Computed values

With RPBE on r2SCAN geometries, we obtain for solute Co atoms in NTi (space group Fm-3m) (chemical-potential range limited by precipitation of the pure elements or by vacancies forming spontaneously, without other compounds as competing phases) (remark: the same calculation in r2SCAN missed its lab check) an activation energy for Ti-vacancy-mediated diffusion at equilibrium under Ti-rich conditions, referenced to the most stable site of 4.48 eV, an equilibrium activation energy for diffusion by the N vacancy mechanism, relative to its most stable site (Ti-rich limit) of 2.38 eV, an equilibrium activation energy for diffusion by the Ti vacancy mechanism, relative to its most stable site (N-rich limit) of 2.72 eV and an activation energy for N-vacancy-mediated diffusion at equilibrium under N-rich conditions, referenced to the most stable site of 7.68 eV.

Calculations on solute Ag atoms in Si2Ti (space group Fddd) (chemical-potential range limited by precipitation of the pure elements or by vacancies forming spontaneously, without other compounds as competing phases) with r2SCAN (remark: this method missed its lab check; this route is in doubt) yield an activation energy for Ti-vacancy-mediated diffusion at equilibrium under Ti-rich conditions, referenced to the most stable site of 10.05 eV and an equilibrium activation energy for diffusion by the Ti vacancy mechanism, relative to its most stable site (Si-rich limit) of 6.35 eV.

With PBEsol on r2SCAN geometries, we obtain for solute Ni atoms in Si3Ti5 (space group P63/mcm) (chemical-potential range limited by precipitation of the pure elements or by vacancies forming spontaneously, without other compounds as competing phases) (remark: the same calculation in r2SCAN missed its lab check; a lower electronic state may exist; this route is in doubt) an activation energy for Ti-vacancy-mediated diffusion at equilibrium under Ti-rich conditions, referenced to the most stable site of 6.73 eV and an equilibrium activation energy for diffusion by the Ti vacancy mechanism, relative to its most stable site (Si-rich limit) of 4.07 eV.